- Fm-3m HfO₂ (111) covered by P6/mmm ScB₂ (10-11): r2SCAN+rVV10 with HSE06 band edges (remark: this method failed a lab check: a barrier's change between two metals on one substrate) electron injection barrier 1.13 eV, hole injection barrier 4.30 eV